Simulation summary

According to HSE06, the (11-20) surface of MgPbSnSe3 (P3m1) (4.1 Å film) has a calculated electronic band gap of 2.6 eV.

At the r2SCAN level, Cd6Zn4Se2TeS7 (Pm) shows a calculated electronic band gap of 0.6 eV.

According to r2SCAN, KCd2Zn2As3(11-20) surface (R-3m) (t_film = 6.3 Å) has a calculated electronic band gap of 0.9 eV.

At the HSE06 level, the (11-20) surface of SrMgZn (P-6m2) (12.0 Å film) shows a calculated electronic band gap of 0.0 eV.

According to HSE12, antiperovskite Cr3NAs has a calculated electronic band gap of 0.0 eV.

At the r2SCAN+rVV10 level, CaPtGe(100) surface (Imm2) (t_film = 6.5 Å) shows a calculated electronic band gap of 0.0 eV.

At the PBEsol level, CuAu5Sn4(110) surface (I4) (t_film = 17.8 Å) shows a calculated electronic band gap of 0.0 eV.

At the HSE06 level, Ta6Cr5Mn(001) surface (Immm) (t_film = 19.4 Å) shows a calculated electronic band gap of 0.0 eV.

According to HSE06@PBE, YSiGeTaO8 (I-4m2) has a calculated electronic band gap of 5.5 eV.

According to r2SCAN, Ca3Pd2Ga3Ge(10-10) surface (P-62m) (t_film = 6.3 Å) has a calculated electronic band gap of 0.0 eV.

According to r2SCAN, SrLaCu2As2(11-20) surface (P-3m1) (t_film = 4.2 Å) has a calculated electronic band gap of 0.0 eV.

According to r2SCAN, Co2Pd3Ni(11-20) surface (P3m1) (t_film = 7.9 Å) has a calculated electronic band gap of 0.0 eV.